Simulation summary

LDA gives ordered LiFeP0.25As0.75 [Amm2] a density of states within about 0.4 eV of the Fermi level of 0.572 states/eV per atom. HSE06@PBE gives B3C6PN2 [P1] a computed widest gap near the Fermi level of 2.801 eV and a computed gap between filled and empty levels of 2.801 eV. PBE predicts that Sc5AlN6 [P31m] has a density of 3.565 g/cm³, a mean distance to the nearest neighbour of 2.062 Å, a lattice constant a of 6.326 Å, a lattice constant c of 4.512 Å, a mean distance from Al to its 4 nearest neighbours of 1.988 Å and a mean distance from Sc to its 4 nearest neighbours of 2.159 Å. r2SCAN predicts that Ga substituting for Si (next to 3 C and 1 Ge) in Si3CGe2 [P3m1] (under +2.25% of biaxial strain in the (0001) plane (on the ordered crystal's own axes), 16.7% Ga) has a density of states within about 0.4 eV of the Fermi level of 0.182 states/eV per atom.